Calculated properties

According to r2SCAN, V2Cu5Ni [P-4m2] has a theoretical E_g of 0.0 eV.

According to PBEsol, TiWCSi [R3m] has a theoretical E_g of 0.0 eV.

According to PBE0@PBE, ZrPtS4 [P2/m] ((100) biaxial strain, ε_∥ = +2%, ε_⊥ = 0) has a theoretical E_g of 2.0 eV.

According to r2SCAN, ZrSi2 [P6222] has a theoretical E_g of 0.0 eV. Experiment gives ZrSi2 (Cmcm) a band gap of 0 eV (metallic, no gap).

At the HSE06 level, B5AlP5As [P3m1] (+3% uniaxial strain along [11-20], other dimensions held) (remark: doubtful) shows a theoretical E_g of 0.3 eV.

According to GW (G₀W₀@PBE), In2Ga2P3As [Pm] has a theoretical E_g of 0.9 eV.

According to r2SCAN+rVV10, Mo3WTe8 [Imm2] (-1.6% [100] uniaxial strain) has a theoretical E_g of 0.9 eV.

According to HSE12+SOC, ZrTa3Pt2Ge4 [Cm] (-0.5% uniaxial strain along [001]) has a theoretical E_g of 0.0 eV.

According to r2SCAN, CoRh6Ni [I4/mmm] has a theoretical E_g of 0.0 eV.

At the OFR2 level, HfTaSnSe6 [P3m1] shows a theoretical E_g of 0.0 eV.

At the HSE06+D3(BJ) level, Mo4S6TeSe [P1] shows a theoretical E_g of 1.3 eV.

According to AM05, Sr2LuInTe4 [P2/m] has a theoretical E_g of 0.0 eV.